DFT results

compound, space group, case, method, remark, result, observed
A15 triniobium tin, -, -, PBEsol, -, N(E) within ~0.4 eV of E_F 1.181 states/eV per atom, -
SrPd3Au2, P6/mmm, -, mBEEF, -, N(E) within ~0.4 eV of E_F 0.573 states/eV per atom, -
U2CrN3, Immm, "(010) surface, 7.4 Å film", PBEsol, doubtful, average nearest-neighbor distance 2.087 Å; slab thickness between the outermost nuclei 6.154 Å; minimum interatomic distance 1.866 Å, -
TiSiC2, P-4m2, -, MACE-MPA-0 (machine-learned potential), -, lowest zone-centre optic mode frequency (negative when imaginary) 119.0 cm-1, -
AlZn3Ca2 (010), No. 8, 8.9 Å film, optB86b-vdW, -, calculated band gap 0.00 eV, -
Mo3TaSe8, No. 6, "2D form, 1 layer", r2SCAN-L, -, calculated band gap 0.00 eV, -
Al3In2As5, No. 8, -, r2SCAN, -, average electron effective mass 0.09 mₑ, -
ZrRhPdAl, I-4m2, "neutral Pd-on-Rh antisite, 32-atom cell, from the pure elements", PBEsol, -, defect formation enthalpy ΔH_f 0.43 eV, -
Sc4CN (010), No. 12, 6.5 Å film, PBEsol, -, calculated band gap 0.00 eV, -
GaRu2V2 (110), No. 63, 5.9 Å film, OFR2, -, N(E) within ~0.2 eV of E_F 0.849 states/eV per atom, -
Ga2BAs2Sb (100), No. 44, 7.8 Å film, LDA, doubtful: it includes the strain energy of another functional's geometry, surface formation energy 0.86 J/m², -
Ni5Pt (10-10), No. 164, 6.6 Å film, r2SCAN, -, electron work function 4.80 eV, -
La2InScSe6, No. 6, -, rev-vdW-DF2, doubtful: it includes the strain energy of another functional's geometry, enthalpy of formation -1.50 eV/atom, -
In4PAs3 (100), No. 31, 8.5 Å film, r2SCAN, -, surface formation energy 0.61 J/m², -
zinc telluride (ZnTe), No. 186, "(10-10) surface, 7.4 Å film", LDA, -, calculated minimum direct band gap 1.460 eV, bulk ZnTe (F-43m): band gap = 2.26 eV (298 K)
LuBa2SbO6, Fm-3m, "neutral Sb on the Lu site, 40-atom cell", WC, -, calculated widest band gap in the vicinity of the Fermi level 1.821 eV; calculated energy of the lowest unoccupied state relative to the highest occupied state 1.821 eV, -
AlCuCr, No. 129, "neutral copper-on-aluminum antisite (CuAl), 24-atom cell, from the pure elements", r2SCAN, "doubtful: the cells may be in different spin or electronic states, so their differences needn't come from the stated change", defect formation enthalpy ΔH_f -0.22 eV, -
IrAsTe (001), No. 14, 12.4 Å film, HISS+SOC, -, CBM depth below vacuum 4.43 eV, -
BiCuSr (11-20), No. 194, 6.9 Å film, r2SCAN, -, average nearest-neighbor distance 2.816 Å; slab thickness between the outermost nuclei 5.026 Å; minimum interatomic distance 2.557 Å, -
PtTa5, No. 65, -, r2SCAN+SOC, doubtful: it includes the strain energy of another functional's geometry, enthalpy of formation -0.26 eV/atom, -
In2Cu3, No. 164, "neutral copper vacancy defect (VCu) (11-fold site), 45-atom cell", PBEsol, -, N(E) within ~0.4 eV of E_F 0.235 states/eV per atom, -
CdO, R3m, "F substituting for O (site 1 of 3), 1 in 12", LDA, doubtful: it includes the strain energy of another functional's geometry, ΔE_sub -1.01 eV, -
InGa6P7, R3m, "neutral In-on-P antisite (site 4 of 7), 42-atom cell", PBEsol, "doubtful: the moment doesn't fit the electron count, so bands are partly filled on this k-mesh", net spin magnetisation per cell 0.889 μ_B; maximum site-projected spin moment 0.095 μ_B, -
Pt2Rh7 (0001), No. 162, 13.2 Å film, mBEEF, doubtful: it includes the strain energy of another functional's geometry, surface formation energy 2.20 J/m², -
Ni3PdN, No. 8, "neutral nickel vacancy defect (VNi) (site 2 of 4), 30-atom cell, from the pure elements", optPBE-vdW, doubtful: it includes the strain energy of another functional's geometry, defect formation enthalpy ΔH_f 1.16 eV, -
half-Heusler ScNiBi, F-43m, "(110) surface, 10.9 Å film", HSE06, -, VBM depth below vacuum 3.80 eV, -
TaTi3C, No. 12, "oxygen at the carbon position (OC), 1 in 6", SevenNet-0 (machine-learned potential), -, ΔE_sub -3.10 eV, -
Hg4MgS2Se3, No. 44, -, r2SCAN, -, average volume per atom 27.5 Å³ per atom, -
Ga5InSe2S4, No. 8, -, TASK, -, calculated band gap 2.48 eV, -
In2Ir (101), No. 140, 10.7 Å film, PET-OMat-S (machine-learned potential), -, surface formation energy 0.68 J/m², -
CoGeTe, No. 61, "neutral germanium vacancy defect (VGe), 24-atom cell", optPBE-vdW, "doubtful: the moment doesn't fit the electron count, so bands are partly filled on this k-mesh", net spin magnetisation per cell 1.793 μ_B; maximum site-projected spin moment 0.763 μ_B, -
SrNiCuSi, R3m, -, r2SCAN, -, average volume per atom 18.9 Å³ per atom, -